When zinc tin oxide (ZnSnO$_{2}$) [Pbca, orthorhombic] (wavelength: 589) is calculated with HSE06 with independent particles, at 589 nm, the HSE06 refractive index at 589 nm (for photon energies below the direct gap) is 2.20 and the birefringence Δn at 589 nm from the HSE06 band structure (for a photon energy below the direct gap) is 0.012.